We ran HSE03 on the (110) cubic GeHfNi surface (F-43m) (8.2 Å thick film) and found that its electron affinity is 3.8 eV.
We ran sX-LDA on the (0001) hexagonal lanthanum bromide surface (6.7 Å thick film) and found that its electron affinity is 3.4 eV.
When a (100) thin film of Al2BP3 (~7 Å thick, indexed on the ordered crystal's axes, outermost P replaced by N) is calculated with HISS, the electron affinity is 3.8 eV.
When the (100) tetragonal Cl4Cs2Mg surface (I4/mmm) (12.6 Å thick film) is calculated with DFT (LDA), the electron affinity is 2.1 eV.
We ran HSEsol on the (100) surface of Hg2ZnSTe2 (I-4m2) (10.9 Å film) and found that its electron affinity is 4.3 eV.
We ran DFT-PBEsol on the (010) surface of Pb3CdSeTe3 (Cm) (6.6 Å film) and found that its electron affinity is 4.3 eV.
We ran hybrid DFT (HSE06) on a 2D sheet of Bi2F12Zn and found that its electron affinity is 7.5 eV.
We ran DFT-PBEsol on a 2D sheet of orthorhombic ordered BiSbS1.5Se1.5 (Pmc21) (1-layer slab) (remark: doubtful) and found that its electron affinity is 4.6 eV.
When the (100) face of orthorhombic sodium iodate (NaIO3) (Pnma) (12.8 Å thick film) is calculated with r2SCAN+rVV10, the electron affinity is 3.3 eV.
We ran WC on the (100) tetragonal AuKTe2 surface (P4/mbm) (8.0 Å thick film) and found that its electron affinity is 4.3 eV.
We ran DFT-PBEsol on an aluminum substitutional on gallium (next to 1 Ga, 1 S and 2 Te) in a sheet of Ga3SSeTe (5.56% Al-doped) (remark: doubtful) and found that its electron affinity is 3.8 eV.
We ran hybrid DFT (HSE06) on the (010) orthorhombic ordered Sc0.5In0.5N surface (Pmc21) (6.1 Å thick film) and found that its electron affinity is 3.5 eV.
When a 2D sheet of tetragonal strontium hydride iodide (SrHI) (P4/nmm) (number of layers: 2) is calculated with r2SCAN+D3(BJ), the electron affinity is 2.4 eV.
When the (100) tetragonal MgN4WZn2 surface (I-42m) (4.7 Å thick film) is calculated with N12, the electron affinity is 4.9 eV.
We ran DFT (r2SCAN) on a neutral vacancy on the bromine sublattice (next to 1 Ca and 2 Pb) in a sheet of Br6CaPb2 (27-atom host supercell) (remark: doubtful) and found that its electron affinity is 4.3 eV.
We ran DFT-PBEsol on the (100) orthorhombic F7RbTl2 surface (Cmmm) (3.4 Å thick film) and found that its electron affinity is 6.7 eV.